Q: What does DFT (r2SCAN) give for HfZr2NiAg2Al3 in Amm2?
A: The electrons per atom (filled shells, Hf 5d) is 3.0, the band centre from the Fermi level (filled shells, Hf 5d) is -2.13 eV, the electrons per atom (filled shells, Zr 4d) is 3.1, the band centre from the Fermi level (filled shells, Zr 4d) is -1.89 eV, the electrons per atom (filled shells, Ni 3d) is 8.8 and the band centre from the Fermi level (filled shells, Ni 3d) is -2.52 eV.

Q: What does r²SCAN+U give for LiZn2V3O8 in C2/c?
A: The electrons per atom (filled shells, Zn 3d) is 9.9, the band centre from the valence band top (filled shells, Zn 3d) is -5.76 eV, the electrons per atom (filled shells, V 3d) is 3.0, the band centre from the valence band top (filled shells, V 3d) is -3.32 eV, the electrons per atom (filled shells, O 2p) is 5.1 and the band centre from the valence band top (filled shells, O 2p) is -4.19 eV.